{"compound": "amorphous form of InGaZnO4", "system": "Ga atom (bonded to 5 O; 3.38 Å from the defect) at interstitial H (charge +1; as a hydroxyl; nearest metals Ga at 2.5 Å, Zn at 2.6 Å, Zn at 2.7 Å, In at 2.7 Å and Zn at 3.1 Å)", "method": "DFT-r2SCAN", "remark": "not checked against measurements; a learned potential made the glass; without the cell's charged background, about 0.2 eV higher per unit of positive charge; with the core hole its sign may differ", "initial-state Ga 1s binding energy relative to the average for gallium in the defect-free film [eV]": 0.02, "Ga 1s BE shift (initial state only, same atom, defective minus pristine) [eV]": 0.14}